Calculated properties

- ZrAgPO$_5$ [C2/c], $\mathrm{Ge_{P}}$ center, 1 in 4: HSE06 substitution energy 4.43 eV
- Ga2Al3P4As [Imm2], (010) surface, 5.8 Å film: PET-OMat-S+D3(BJ) (machine-learned potential) surface energy 1.10 J/m2
- AlZnCu$_2$Se$_4$ [I$\bar{4}$2m], $\mathrm{Cd_{Al}}$ center, 1 in 4: LDA (remark: doubtful: it includes the strain energy of another functional's geometry) substitution energy 1.66 eV
- Sn$_5$CdSe$_6$(010) surface [C2/m], 12.5 Å film: TM calculated smallest direct gap 0.943 eV
- stannite-type SnZnCu$_2$Se$_4$, $\mathrm{Mn_{Cu}}$ center, 1 in 8: LDA (remark: doubtful: the moment doesn't fit the electron count, so bands are partly filled on this k-mesh) net spin moment of the cell 4.519 μB, largest spin moment on one atom 4.217 μB
- CoCu4Al5 [C2/m]: r²SCAN+rVV10 density of states within about 0.2 eV of the Fermi level 0.317 states/eV per atom
- ordered Sr$_{4.5}$Ca$_{0.5}$Si$_3$ [C2/m], $\mathrm{Ba_{Sr}}$ center (4-fold site), 1 in 18: r2SCAN lattice constant a 11.37 Å, lattice constant b 15.86 Å, lattice constant c 8.042 Å, mean distance from the doped site to its 4 nearest neighbours 3.355 Å, change in volume per atom 0.623 %
- Ti$_5$CN$_4$ [I4/mmm], $\mathrm{V_{Ti}}^{×}$ center (next to 4 C and 2 N), 50-atom cell: PBEsol density of states within about 0.4 eV of the Fermi level 0.349 states/eV per atom